Simulation summary

In2UBr6 [P21/c, #14] / hybrid DFT (HSE06) / maximum absolute local magnetic moment on U (atomic-sphere integration): 1.94 μ_B
CsCo2Se3 [Cmcm, #63] / r2SCAN+rVV10 / V_zz(Cs): 3.32 ×10²¹ V/m² / EFG asymmetry parameter η at the Cs site: 0.91 / absolute value of the nuclear quadrupole coupling constant of cesium: 0.276 MHz / highest Cs NQR frequency: 0.054 MHz / V_zz(Co): -3.26 ×10²¹ V/m² / EFG asymmetry parameter η at the Co site: 0.83
CaIr2Ga2 [P4/nmm, #129] / DFT (r2SCAN) / average QTAIM atomic volume of Ca: 13.3 Å³ / average QTAIM atomic volume of Ir: 24.9 Å³ / average QTAIM atomic volume of Ga: 13.9 Å³
KPtIO6 [P312, #149] / hybrid DFT (HSE06) / theoretical VBM–CBM gap: 3.91 eV
CsRhF5 [Imma, #74] / hybrid DFT (HSE06) / theoretical VBM–CBM gap: 2.65 eV
Zr2Ag4Zn3 [Fmmm, #69] / DFT (r2SCAN) / interband ε_2 at 0.5 eV: 81 / interband ε_2 at 0.75 eV: 67 / interband ε_2 at 1 eV: 39 / interband ε_2 at 1.25 eV: 28 / interband ε_2 at 1.5 eV: 27 / interband ε_2 at 2 eV: 16
CrNi14Ir [Amm2, #38] / DFT (r2SCAN) / V_zz(Cr): 1.80 ×10²¹ V/m² / EFG asymmetry parameter η at the Cr site: 0.89 / absolute value of the nuclear quadrupole coupling constant of chromium: 6.52 MHz / highest Cr NQR frequency: 3.66 MHz
Ni4Cu [Immm, #71] / DFT (r2SCAN) / magnetization M: 0.53 μ_B/atom
RaPb3Br8 [Pm-3m, #221] / r2SCAN+rVV10 / ΔE_f: -1.36 eV/atom
PbOs2O2Cl6 [Immm] / r2SCAN+rVV10 / hole DOS mass m_dh: 6.3 m0 / effective valence band density of states (300 K): 4e+20 cm⁻³ / splitting between the top valence band and the next same-spin band: 0.00 eV
(NH4)2B12H12 [Fm-3, #202] / hybrid DFT (HSE06) / theoretical smallest direct band-gap energy E_g,dir: 7.06 eV / theoretical electronic band gap E_g with SOC included: 7.03 eV
Cs2RbOF [Cmcm] / r2SCAN+rVV10 / hole eff. mass (c direction): 4.4 m0 / a-axis hole effective mass: 4.8 m0 / hole effective mass along b: 9.6 m0
Ag3Ga [Imm2] / DFT (r2SCAN) (remark: metallic, and in good metals electrons carry most of the heat) / bulk/shear modulus ratio: 3.82 / v_l: 3.70 km/s / S-wave velocity V_S: 1.63 km/s / mean acoustic wave velocity: 1.84 km/s / Debye temperature (Θ_D): 214 K / κ_ph,min: 0.59 W/(m K)
ordered Mg0.5Zn0.5 [Pmma, #51] / DFT (r2SCAN) / color coordinate L*: 92 / colour parameter a*: 3 / b*: -2 / chroma in the CIE L*a*b* colour space: 4
CsAgGa2Br8 [P-3, #147] / r2SCAN+SOC / spin-orbit-induced spin splitting in the valence band: 0.00 meV / spin-splitting coefficient α_VB: 0.00 eV Å / CB spin splitting: 0.00 meV / conduction-band spin-splitting coefficient α: 0.00 eV Å
Cs2PaUS6 [Fm-3m, #225] / hybrid DFT (HSE06) / theoretical smallest direct band-gap energy E_g,dir: 1.60 eV
C4H8N10O4 [P21/c] / r2SCAN+rVV10 / n(C 2p) per atom summed over filled states: 1.7 / DOS-weighted average of E − E_VBM over occupied C 2p states: -6.14 eV / n(H 1s) per atom summed over filled states: 0.4 / DOS-weighted average of E − E_VBM over occupied H 1s states: -8.15 eV / n(O 2p) per atom summed over filled states: 4.7 / DOS-weighted average of E − E_VBM over occupied O 2p states: -3.08 eV
Sr2Ag3AuZn4 [P-4m2, #115] / DFT (r2SCAN) / DOS at E_F: 0.45 per eV per atom
NaAg2MnBr6 [R3, #146] / r2SCAN+U+rVV10 / mean atoms-in-molecules (AIM) charge on Na: 0.87 e / mean atoms-in-molecules (AIM) charge on Ag: 0.61 e / mean atoms-in-molecules (AIM) charge on Mn: 1.37 e / mean atoms-in-molecules (AIM) charge on Br: -0.58 e
NaCrGe2Cl8 [P-1, #2] / r2SCAN+U+rVV10 / DOS-weighted average of E − E_VBM over occupied Cl 3p states: -2.21 eV
C36H34O4 [P-1] / r2SCAN+rVV10 / mean atoms-in-molecules (AIM) charge on C: 0.10 e / mean atoms-in-molecules (AIM) charge on H: 0.03 e / mean atoms-in-molecules (AIM) charge on O: -1.17 e
SrLaMg2Co [P4/mmm, #123] / DFT (r2SCAN) / maximum ρλ over the transport axes: 36.8 ×10⁻¹⁶ Ω m²
In12Ga4Rh2O15 [Pmn21, #31] / DFT (r2SCAN) / ΔE_f: -1.58 eV/atom
Sc6In2N [Fm-3m, #225] / DFT (r2SCAN) / magnetization M: 0.24 μ_B/atom